Calculated properties

With DFT-r2SCAN, we obtain for trigonal BaSi2 (space group P-3m1) a reflectivity (450 nm) of 39 %, a reflectivity (550 nm) of 40 %, a reflectivity (633 nm) of 41 % and a reflectivity (650 nm) of 42 %.

With DFT-r2SCAN, we obtain for TaPd (space group P4/nmm) a (ρλ)_max (worst transport axis) of 20.6 ×10⁻¹⁶ Ω m².

Calculations on BaCaAuSi3 (space group Fmmm) with DFT-r2SCAN yield a mean Bader charge on barium atoms of 1.21 e, a mean Bader charge on calcium atoms of 1.46 e, a mean Bader charge on gold atoms of -1.38 e and a mean Bader charge on silicon atoms of -0.43 e.

With DFT-r2SCAN, we obtain for HfVN (space group P4/nmm) an absorptive part ε_2 of the interband dielectric function averaged from 800 to 2500 nm of 23.

With DFT-r2SCAN, we obtain for Ti2V4C3P3 (space group C2/c) a (ρλ)_max (worst transport axis) of 25.6 ×10⁻¹⁶ Ω m².

Calculations on Pd3In2Ga2 (space group Immm) with DFT-r2SCAN yield a mean Bader charge on palladium atoms of -0.66 e, a mean Bader charge on indium atoms of 0.59 e and a mean Bader charge on gallium atoms of 0.40 e.

With DFT-HSE06, we obtain for FePt2Cu2 (space group C2/m) a calculated band gap of 0.0 eV.

With DFT-r2SCAN, we obtain for La10In3Sb3 (space group P-62m) a mean Bader atomic volume of lanthanum of 29.3 Å3, a mean Bader atomic volume of indium of 43.2 Å3 and a mean Bader atomic volume of antimony of 41.7 Å3.